First-principles data

GGA-PBEsol run on Rh₂Pt (#139), (101) surface plane, film thickness 10.5 Å finished: surface energy = 2.54 J/m2
HSE run on VO₂ (#63), (010) surface plane, film thickness 10.4 Å (remark: doubtful: it includes the strain energy of another functional's geometry) finished: surface energy = 2.45 J/m2
GGA-PBEsol run on Sr3Rh4Zn2 (C2/m), (110) surface, 8.0 Å film finished: surface energy = 1.10 J/m2
r²SCAN run on Ta₃MoSi₂ (#42), (110) surface plane, film thickness 6.5 Å finished: surface energy = 2.58 J/m2
PET-OMat-S (machine-learned potential) run on BaTiH₄ (#166), (112̄0) surface plane, film thickness 6.9 Å finished: surface energy = -0.13 J/m2
HSE run on WPd₁₂ (#204), (001) surface plane, film thickness 3.7 Å (remark: doubtful: it includes the strain energy of another functional's geometry) finished: surface energy = 1.64 J/m2
SevenNet-l3i5 (machine-learned potential) run on VMo₆ (#166), (0001) surface plane, film thickness 18.8 Å finished: surface energy = 3.45 J/m2
MS1 run on Pt2Cu (Cmcm), (100) surface, 7.5 Å film (remark: doubtful: it includes the strain energy of another functional's geometry) finished: surface energy = 2.03 J/m2
MACE-MPA-0 (machine-learned potential) run on ZnInGeAs3 (Cm), (010) surface, 6.1 Å film finished: surface energy = 0.46 J/m2
r²SCAN run on PtCu₅ (#10), (001) surface plane, film thickness 6.2 Å finished: surface energy = 1.70 J/m2
r2SCAN+SOC run on Sr₂PtSn₆ (#164), (0001) surface plane, film thickness 6.0 Å (remark: doubtful: it includes the strain energy of another functional's geometry) finished: surface energy = 0.59 J/m2
HSE run on Ta₄Cr (#87), (100) surface plane, film thickness 10.8 Å (remark: doubtful: it includes the strain energy of another functional's geometry) finished: surface energy = 3.23 J/m2
SG4 run on Ba₂MgO₃ (#15), (001) surface plane, film thickness 6.2 Å (remark: doubtful: it includes the strain energy of another functional's geometry) finished: surface energy = 0.69 J/m2
mBEEF run on MnFeGe (#59), (010) surface plane, film thickness 3.8 Å (remark: doubtful: it includes the strain energy of another functional's geometry) finished: surface energy = 1.62 J/m2
HSEsol+SOC run on TaNb₂C₂ (#166), (112̄0) surface plane, film thickness 4.7 Å (remark: doubtful: it includes the strain energy of another functional's geometry) finished: surface energy = 3.63 J/m2
GGA-PBEsol run on CaMgAuAl (#12), (001) surface plane, film thickness 7.6 Å finished: surface energy = 0.99 J/m2
r²SCAN run on NiCuZnAl (#99), (110) surface plane, film thickness 4.1 Å finished: surface energy = 1.54 J/m2
r²SCAN run on PdAg₂F₅ (#15), (100) surface plane, film thickness 10.0 Å (remark: doubtful: it includes the strain energy of another functional's geometry) finished: surface energy = 0.24 J/m2
SG4 run on Ti₄Al₃ (#176), (0001) surface plane, film thickness 9.0 Å (remark: doubtful: it includes the strain energy of another functional's geometry) finished: surface energy = 1.98 J/m2
r²SCAN run on BaRh₂Ge₂ (#139), (101) surface plane, film thickness 11.8 Å finished: surface energy = 1.27 J/m2
r²SCAN run on WAgCu (#107), (110) surface plane, film thickness 13.5 Å finished: surface energy = 1.99 J/m2
GGA-PBEsol run on RuIr₄Co₃ (#123), (110) surface plane, film thickness 5.6 Å finished: surface energy = 3.33 J/m2
r²SCAN run on GaAl4PAs4 (Cm), (010) surface, 6.0 Å film finished: surface energy = 0.92 J/m2
DFT-LDA run on ZrSnO₄ (#119), (100) surface plane, film thickness 5.9 Å (remark: doubtful: it includes the strain energy of another functional's geometry) finished: surface energy = 1.16 J/m2